Calculated properties

| Compound | Space group | System | Method | Remark | Result |
|---|---|---|---|---|---|
| surface reaction c-C6(ads) → chain-C6(ads) on CoSi2(111) with Si termination | - | chain-C6: a chain of bare carbon atoms, ring-C6: a ring of bare carbon atoms | rev-vdW-DF2 | not checked against measurements; the surface itself rearranges | reaction energy with each species adsorbed separately -1.66 eV |
| the gas-phase dissociation Al(iBu) → Al + iBu | - | - | CCSD(T)//ωB97X-D3(BJ) | not checked against measurements | bond cleavage energy at 0 K 2.82 eV |
| (21-30)-oriented 180° domain wall in ZnS with the wurtzite structure | - | an IDB* with a kink every 2½ cells, whose step moves those kinks, at +4% biaxial strain across the polar axis | r2SCAN+rVV10 | not checked against measurements; small changes of the gap are unreliable | calculated energy gap (of a single domain, on the supercell's k-mesh) 2.47 eV; calculated energy gap (with the walls, on the supercell's k-mesh) 2.45 eV; valence band maximum referenced to the monodomain VBM 0.02 eV; conduction band edge relative to a single domain's 0.01 eV |
| GaN (gallium mononitride) | - | Na substitutional on Ga (NaGa), net spin 2 μB at charge 0 and 1 μB at charge -1 | DFT-HSE06 | such values missed their lab check | lattice relaxation energy in charge state 0, starting from the relaxed structure of charge state -1 0.47 eV; Huang-Rhys parameter for charge state 0, from the relaxed geometry of charge state -1 11; effective harmonic phonon energy of the q = 0 potential energy curve in the 0/-1 configuration coordinate diagram 33 meV; lattice relaxation energy in charge state -1, starting from the relaxed structure of charge state 0 0.55 eV; Huang-Rhys parameter for charge state -1, from the relaxed geometry of charge state 0 12; effective harmonic phonon energy of the q = -1 potential energy curve in the 0/-1 configuration coordinate diagram 38 meV |
| clean monoclinic HfO2(-111) slab | - | Cl atom (bonded to Si; Cl-Si 2.11 Å) of intact adsorbed SiCl4, coverage 0.76 per nm² | HSE06 ΔSCF on r2SCAN+rVV10 geometries | its lab check passed, but had no case like this; at best metastable, as a reacted form is lower | Cl 2p3/2 core-level binding energy (CLBE, from the surface's pre-adsorption vacuum level, aligned to one measured peak) 204.26 eV |
| a-SiO2 (4.1 OH/nm²) | - | reaction O-H* + Ru(EtCp)(NC4H4) → O-Ru(EtCp)* + pyrrole (Ru(EtCp)(NC4H4) = (ethylcyclopentadienyl)(pyrrolyl)ruthenium) at a full inhibitor layer of bis(dimethylamino)dimethylsilane (bound by SiMe2(NMe2)2 + H* → SiC4H12N* + C2H7N; 2.1 per nm²), 1.45 nm² cell, gas at 10 Pa | transition-state theory on r2SCAN+rVV10 | not checked against measurements; no saddle was found; one patch of a glass that a learned potential made; the products lie above the transition state; the slab has a lower form; with estimated vibrations | log10(net TOF / s⁻¹) at 150 °C, without competing reactions -11.6; log10(net TOF / s⁻¹) at 250 °C, without competing reactions -8.7; log10(net TOF / s⁻¹) at 350 °C, without competing reactions -6.7 |
| cleavage of the Si-Br bond in SiH3-Br by aqueous F⁻ | - | 3 further explicit waters, etchant at 1 mol/L, associative path | ωB97M-V/C-PCM//B3LYP-D4 | this method missed its lab check; no saddle was found, so a constrained structure stands in for it | relative free energy of TS2 at 25 °C (Si-Br cleavage, separated reactants taken as zero) -49.4 kJ mol⁻¹ |
| RuO3 on Ru(10-15) | - | - | detailed balance with unit sticking on rev-vdW-DF2 | this method missed its lab check on binding energies | base-10 logarithm of the desorption rate constant in s⁻¹ at 200 °C -48.8; base-10 logarithm of the desorption rate constant in s⁻¹ at 300 °C -37.1; base-10 logarithm of the desorption rate constant in s⁻¹ at 400 °C -28.9 |
| otherwise H-covered Si(001)-2×1, with one As atom just under the site | - | reaction Cl* + H* → HCl(g) (recombinative desorption) at the two atoms of one dimer (Si-Cl and Si-H), 2.36 nm² cell | r2SCAN+rVV10 | not checked against measurements | reaction energy, final state = products on the surface before desorption 1.98 eV |
| WF6 on bare, buckled-dimer Si0.5Ge0.5(100) with p(2×2) periodicity | - | coverage 0.82 per nm², intact | RPBE-D3//r2SCAN+rVV10 | the same calculation in r2SCAN+rVV10 missed its lab check; the gap nearly closes, so it's sensitive to the cell and method; one random arrangement of the alloy; at best metastable, as a reacted form is lower in r2SCAN+rVV10 | Ead (negative values indicate attraction to the surface) -0.37 eV |
| clean TiN(100) | - | S atom (in F2S, which has no bond to the surface; bonded to 2 F) of reacted SF6 (split into F2S (with no bond to the surface) and 4 × F (on Ti)), coverage 0.86 per nm² | r2SCAN on r2SCAN+rVV10 geometries | other products may be lower | net Bader charge of the sulfur atom in the ground state 1.35 e |
| amorphous In-Zn-O with In:Zn = 1:3 | - | O atom (bonded to 2 In and 3 Zn; 2.82 Å from the defect) at interstitial H (charge -1; as H on metal; nearest metals Zn at 1.8 Å, Zn at 1.9 Å, In at 2.1 Å, Zn at 2.9 Å and Zn at 3.0 Å) | DFT-r2SCAN | such values missed their lab check; a learned potential made the glass; usually not the lowest form at this charge; the sign means little, as η is near 1 | NQCC C_Q for ¹⁷O 2.03 MHz; quadrupole asymmetry parameter η 0.94 |
| SiH4 adsorbed on fluorinated wurtzite ZnO(0001), with 5.6 bridging F per nm² | - | coverage 0.92 per nm², intact | r2SCAN+rVV10 | the slab has an unscreened polarization field; a bond of the surface opens | shortest bond from adsorbate H to surface Zn 1.78 angstrom; shortest bond from adsorbate Si to surface F 1.71 angstrom; largest Δr(Si–H) upon adsorption 0.118 angstrom |
| a free-standing (011) film of 6 cation layers cut from monoclinic (P21/c) ZrO2 | - | bare | r2SCAN+rVV10 | not checked against measurements | surface energy per unit area (mean of both faces) 1.79 J/m2; ΔE vs. bulk monoclinic (P21/c) 708.4 meV per cation; absolute vacuum-level difference between the two surfaces 0.00 eV |
| shorted metal-ferroelectric-metal structure of Pca2_1 Hf0.5Zr0.5O2(001) with Al(111) as top and bottom electrodes | - | 8 cation planes thick, ordered alloy, fcc Al strained to fit the film, abrupt single-domain model, polarization counted from cubic fluorite | self-consistent HSE06 on r2SCAN+rVV10 geometries | the same calculation in HSE06 missed its lab check; the electrode is strained by up to 6.9%; a hybrid is unreliable in the metal | electron SBH at the interface on the tail side of the polarization vector 1.79 eV; electron Schottky barrier height with polarization pointing toward the interface 1.81 eV; p-type Schottky barrier with polarisation pointing away from the interface 3.95 eV; Schottky barrier for holes ΦBp (P toward the contact) 3.94 eV |
| MnP-type palladium monosilicide | Pnma | r2SCAN structure, axes b < a < c | r2SCAN + spin-orbit coupling | - | areal ballistic conductance for transport normal to the (001) plane 0.457 ×10¹⁵ S/m²; areal ballistic conductance for transport normal to the (100) plane 0.610 ×10¹⁵ S/m²; areal ballistic conductance for transport normal to the (010) plane 0.488 ×10¹⁵ S/m²; areal ballistic conductance for transport normal to the (110) plane 0.540 ×10¹⁵ S/m²; areal ballistic conductance for transport normal to the (101) plane 0.579 ×10¹⁵ S/m²; areal ballistic conductance for transport normal to the (011) plane 0.496 ×10¹⁵ S/m² |
| tetragonal (P42/nmc) ZrO2 with Y on 6.25% of the cation sites and compensating vacancies on 1.56% of the O sites | - | clamped to the polar phase's (111) plane at -3% biaxial strain, in its own lowest orientation, one quasi-random Zr30Y2O63 cell | r2SCAN+rVV10 | this method missed its lab check; the tetragonal cell is distorted, and is tetragonal only on average | energy relative to the polar orthorhombic Pca2_1 film -43.7 meV per formula unit |
| gas-phase addition of SiH4 to VOCl3 to form V(SiH3)(OH)Cl3 | - | - | ωB97X-D3(BJ) | a species has a lower, rearranged form | H···Si distance for the cleaved bond in the product 4.34 angstrom; MBO(H···Si) for the cleaved bond in the product 0.00; V–Si internuclear separation for the product's new bond 2.51 angstrom; MBO of the newly formed V–Si bond in the product 0.73; H–O internuclear separation for the product's new bond 0.97 angstrom; MBO of the newly formed H–O bond in the product 0.93 |
| 2×1-reconstructed Si(100) with each dimer atom terminated by one H | - | reaction Si-H* + MoO2Cl2 → Si-Cl* + MoHO2Cl (ligand's swap with surface hydrogen), 1.18 nm² cell | rev-vdW-DF2//r2SCAN+rVV10 | not checked against measurements | energy barrier measured from the adsorbed state 0.93 eV; energy of the transition state above the separated reactants 0.55 eV; barrier for the back reaction of the adsorbed products 0.47 eV; overall energy barrier including desorption (largest rise from any state to a later one) 0.93 eV |
| Nb on Hf's site beside a vacancy of S in free-standing monolayer 1T-HfS2 | - | - | r2SCAN+rVV10 | the carrier is lower when delocalised; such values missed their lab check | E(0/-) - E_VBM 1.95 eV; E_CBM - E(0/-) -0.32 eV; position of the 0/-1 defect transition level relative to E_vac -4.76 eV |
| organosilicate glass (SiCOH) with two methyl groups to three Si (modelled as Si27C18O45H54) | - | reaction Si-O + HCl → Si-Cl + H-O of one molecule with one Si-O bond, at one 1.62 Å bond picked as typical, with the attacked Si bonded to 4 O, and the leaving O to 2 Si at an angle of 145° to the bond | r2SCAN+rVV10 | the glass is a bond-switching model; rough, as the saddle's unstable mode wasn't resolved | ZPE(TS) − ZPE(free gas) − ZPE(empty glass) 0.12 eV |
| α-AlF3(01-12) with one added AlF3 unit | - | reaction Al* + F* + SiCl4(g) → AlCl* + SiFCl3(g) at the added Al atom (originally bonded to 5 F), 1.92 nm² cell | rev-vdW-DF2//r2SCAN+rVV10 | not checked against measurements | reaction energy of the ligand's uptake -0.16 eV |
| an O vacancy near the interface of HfSiO4 on Si(001) | - | 0.4 Å into the amorphous HfSiO4 from interface 1, the upper (001) face of Si against HfSiO4, total charge +1, reaction: H in the O vacancy → the vacancy + H on a nearby anion | DFT-HSE06 | one path at one site in one model; not checked against measurements | barrier for the forward reaction 1.89 eV |
| H interstitial in amorphous In-Ga-Zn-O (In:Ga:Zn = 10:1:1) | - | mean over sites | HSE06 (relaxed in HSE06) + transition-state theory with r2SCAN prefactors | a learned potential made the glass; not checked against measurements; in r2SCAN it would probably ionise first at some sites | base-10 logarithm of the transition-state-theory rate (per second) of the lowest-barrier H hop between metal neighbors, q = -1, 100 °C 1.9; base-10 logarithm of the transition-state-theory rate (per second) of the lowest-barrier H hop between metal neighbors, q = -1, 250 °C 5.1; base-10 logarithm of the transition-state-theory rate (per second) of the lowest-barrier H hop between metal neighbors, q = -1, 400 °C 6.9 |